According to r2SCAN molecular dynamics, the recoil ejection of SiO from the surface of Si0.5Ge0.5(100)-(2×1), with one H on each dimer atom, then modified (added O: 6.5 per nm²) (kick along the outward normal to the group SiO as a whole with ligands that it shared with its neighbours, which has 1 Si-Ge, 2 Si-O and 1 O-Si bonds to the surface and whose Si lies 2.45 Å below the highest atom, 1.22 nm² cell at 0 K, one trajectory after a recoil of 17.73 eV) has a normal component of the SiO kinetic energy after 80.94 fs of 1.23 eV, a normal component of the SiO kinetic energy after 103.4 fs of 1.06 eV and a normal component of the SiO kinetic energy after 125.9 fs of 1.11 eV.